Computed values

r²SCAN run on AuAgSc2 [P4/mmm, no. 123] finished: cell volume per atom = 19.6 Å3/atom
r2SCAN+rVV10 run on ordered Sr1.5Ca0.5Bi [Ibam, no. 72] finished: cell volume per atom = 37.0 Å3/atom